DFT results

[DFT (r2SCAN)] ZrSiO4 (space group I-4m2), (100) surface, 5.6 Å film: EA = 2.4 eV
[DFT-LDA] magnesium telluride(110) (space group #216), 16.1 Å thick layer: EA = 3.7 eV
[DFT-LDA] AgCu3O2 (space group R-3m), (0001) surface, 12.5 Å film: EA = 5.1 eV
[DFT (r2SCAN)] InTe (space group P63/mmc), sheet, 1 layer: EA = 3.8 eV